Simulation summary

Calculations on Be3 Br1 P3 Rb4 (#187) with r2SCAN, static, by perturbation theory yield a static powder SHG coefficient of 4.11 pm/V and a static SHG coefficient d for parallel polarizations in the optimal direction of 5.95 pm/V.

With r2SCAN, static, by perturbation theory, we obtain for Rb2MgTiO4 (Cc) a static powder SHG coefficient of 2.73 pm/V and a largest zero-frequency second-harmonic coefficient d for co-polarized fields of 4.09 pm/V.